DFT results

## MgGeTeO6 [P312]
DFT (PBEsol) results
bulk modulus: 129 GPa

## PtNO2F6 [Cmmm]
DFT (LDA) results
net moment: 0.10 μB/atom

## SrPd2GeP [I4mm]
DFT (PBEsol) results
density of states within about 0.2 eV of the Fermi level: 0.461 states/eV per atom
shear modulus (Hill average): 45.55 GPa
Young's modulus (Hill average): 119.0 GPa
elastic constant C11: 172.4 GPa
elastic constant C12: 46.52 GPa
elastic constant C13: 81.50 GPa

## In2O3 [R-3], [11-20], [1-100] shear strain component = +2.25%
evGW0@PBEsol results
computed smallest direct gap: 2.477 eV
observed: unstrained In2O3 (bixbyite, Ia-3): band gap 2.9 eV

## BaYAgTe3 [Cmcm]
DFT (PBEsol) results
remark: doubtful
mean electronic relative permittivity: 9.523
long-wavelength refractive index (mean over directions): 3.086

## Ta2MoN3 [R32], -1% uniaxial strain parallel to [0001]
r2SCAN+SOC results
density of states within about 0.2 eV of the Fermi level: 0.357 states/eV per atom
energy relative to the unstrained cell: 2.323 meV/atom
uniaxial stress, positive in tension: -7.132 GPa

## TaIrAuNi [I-4m2]
hybrid DFT (HSE06) results
density of states within about 0.2 eV of the Fermi level: 0.325 states/eV per atom
mean Fermi velocity: 6.278 10⁵ m/s

## WV3C4 [P-6m2]
PET-OMAD-S (machine-learned potential) results
remark: without LO-TO splitting
top optical phonon: 683 cm-1

## Cd3HgS2Se2 [R3m]
r2SCAN+rVV10+SOC results
hole mass (harmonic mean over directions): 0.184 m_e

## YPdP [F-43m]
M06 results
computed smallest direct gap: 2.125 eV

## In2SbGaAlAs5 [Cm]
B3LYP results
computed band gap: 0.99 eV

## Pb2AlNbO6 [Fm-3m]
MACE-MPA-0 (machine-learned potential) results
bulk modulus: 160 GPa

## Ag5Cu [P-3m1]
PET-MAD-S 1.6 (machine-learned potential) results
volume: 16.5 Å³/atom

## Nb4TaMo3 [P4/mmm]
HISS results
density of states within about 0.2 eV of the Fermi level: 0.755 states/eV per atom

## Li3Sc3Ag3Al2Ga [Imm2], under biaxial strain of -1% in the (001) plane
PET-MAD-S 1.6 (machine-learned potential) results
volume: 16.8 Å³/atom

## Ti3NbC2N2 [Cmmm]
r2SCAN+SOC results
computed band gap: 0.00 eV